Computed values

MgMn3Se4 in Pmn2_1, #31; r²SCAN+rVV10; lattice vibrational free energy at 50 K: 29 meV atom⁻¹; lattice vibrational free energy at 100 K: 24 meV atom⁻¹; lattice vibrational free energy at 200 K: 2 meV atom⁻¹; lattice vibrational free energy at 298 K: -31 meV atom⁻¹; lattice vibrational free energy at 600 K: -174 meV atom⁻¹; lattice vibrational free energy at 1000 K: -423 meV atom⁻¹
CrCl3 in C2/m, #12; r²SCAN+U+rVV10; lattice vibrational free energy at 50 K: 40 meV atom⁻¹; lattice vibrational free energy at 100 K: 37 meV atom⁻¹; lattice vibrational free energy at 200 K: 23 meV atom⁻¹; lattice vibrational free energy at 298 K: -2 meV atom⁻¹; lattice vibrational free energy at 600 K: -119 meV atom⁻¹; lattice vibrational free energy at 1000 K: -332 meV atom⁻¹
Ge2O3 in R-3, #148; r²SCAN+rVV10; lattice vibrational free energy at 50 K: 71 meV atom⁻¹; lattice vibrational free energy at 100 K: 70 meV atom⁻¹; lattice vibrational free energy at 200 K: 62 meV atom⁻¹; lattice vibrational free energy at 298 K: 48 meV atom⁻¹; lattice vibrational free energy at 600 K: -32 meV atom⁻¹; lattice vibrational free energy at 1000 K: -193 meV atom⁻¹
BaNiIrO6 in P312, #149; r²SCAN+U; lattice vibrational free energy at 50 K: 69 meV atom⁻¹; lattice vibrational free energy at 100 K: 67 meV atom⁻¹; lattice vibrational free energy at 200 K: 57 meV atom⁻¹; lattice vibrational free energy at 298 K: 40 meV atom⁻¹; lattice vibrational free energy at 600 K: -48 meV atom⁻¹; lattice vibrational free energy at 1000 K: -219 meV atom⁻¹
Sr2Pd2In in C2/c, #15; r²SCAN; lattice vibrational free energy at 50 K: 17 meV atom⁻¹; lattice vibrational free energy at 100 K: 10 meV atom⁻¹; lattice vibrational free energy at 200 K: -19 meV atom⁻¹; lattice vibrational free energy at 298 K: -60 meV atom⁻¹; lattice vibrational free energy at 600 K: -230 meV atom⁻¹; lattice vibrational free energy at 1000 K: -515 meV atom⁻¹
SiPN3 in Cc; r²SCAN; lattice vibrational free energy at 50 K: 118 meV atom⁻¹; lattice vibrational free energy at 100 K: 117 meV atom⁻¹; lattice vibrational free energy at 200 K: 114 meV atom⁻¹; lattice vibrational free energy at 298 K: 107 meV atom⁻¹; lattice vibrational free energy at 600 K: 58 meV atom⁻¹; lattice vibrational free energy at 1000 K: -55 meV atom⁻¹
PbFCl-type LaOCl; r²SCAN; lattice vibrational free energy at 50 K: 41 meV atom⁻¹; lattice vibrational free energy at 100 K: 38 meV atom⁻¹; lattice vibrational free energy at 200 K: 22 meV atom⁻¹; lattice vibrational free energy at 298 K: -3 meV atom⁻¹; lattice vibrational free energy at 600 K: -122 meV atom⁻¹; lattice vibrational free energy at 1000 K: -338 meV atom⁻¹
Cs2MgFe(CN)6 in Fm-3m, #225; r²SCAN; lattice vibrational free energy at 50 K: 98 meV atom⁻¹; lattice vibrational free energy at 100 K: 94 meV atom⁻¹; lattice vibrational free energy at 200 K: 80 meV atom⁻¹; lattice vibrational free energy at 298 K: 59 meV atom⁻¹; lattice vibrational free energy at 600 K: -38 meV atom⁻¹; lattice vibrational free energy at 1000 K: -219 meV atom⁻¹
CuAl2Cr3S8 in R3m, #160; r²SCAN; lattice vibrational free energy at 50 K: 49 meV atom⁻¹; lattice vibrational free energy at 100 K: 47 meV atom⁻¹; lattice vibrational free energy at 200 K: 37 meV atom⁻¹; lattice vibrational free energy at 298 K: 17 meV atom⁻¹; lattice vibrational free energy at 600 K: -82 meV atom⁻¹; lattice vibrational free energy at 1000 K: -273 meV atom⁻¹
Na2Cu2TeO6 in C2/m; r²SCAN; lattice vibrational free energy at 50 K: 63 meV atom⁻¹; lattice vibrational free energy at 100 K: 61 meV atom⁻¹; lattice vibrational free energy at 200 K: 52 meV atom⁻¹; lattice vibrational free energy at 298 K: 35 meV atom⁻¹; lattice vibrational free energy at 600 K: -54 meV atom⁻¹; lattice vibrational free energy at 1000 K: -227 meV atom⁻¹
InSe in C2/m, #12; r²SCAN+rVV10; lattice vibrational free energy at 50 K: 22 meV atom⁻¹; lattice vibrational free energy at 100 K: 15 meV atom⁻¹; lattice vibrational free energy at 200 K: -13 meV atom⁻¹; lattice vibrational free energy at 298 K: -51 meV atom⁻¹; lattice vibrational free energy at 600 K: -214 meV atom⁻¹; lattice vibrational free energy at 1000 K: -489 meV atom⁻¹
LiMgAlH6 in P321, #150; r²SCAN; lattice vibrational free energy at 50 K: 152 meV atom⁻¹; lattice vibrational free energy at 100 K: 151 meV atom⁻¹; lattice vibrational free energy at 200 K: 148 meV atom⁻¹; lattice vibrational free energy at 298 K: 141 meV atom⁻¹; lattice vibrational free energy at 600 K: 96 meV atom⁻¹; lattice vibrational free energy at 1000 K: -4 meV atom⁻¹